Q: What does r²SCAN give for Ca2Cu2Si (C2/c)?
A: The absolute value of the nuclear quadrupole coupling constant of copper is 46.8 MHz, the maximum copper nuclear quadrupole resonance (NQR) frequency is 23.4 MHz, the electric field gradient Vzz at Si is -1.09 ×10²¹ V/m² and the asymmetry parameter η of the Si EFG tensor is 0.23.

Q: What does r²SCAN give for BaRh3Ge2 (Imma)?
A: The absolute value of the nuclear quadrupole coupling constant of germanium is 37.1 MHz and the maximum germanium nuclear quadrupole resonance (NQR) frequency is 5.97 MHz.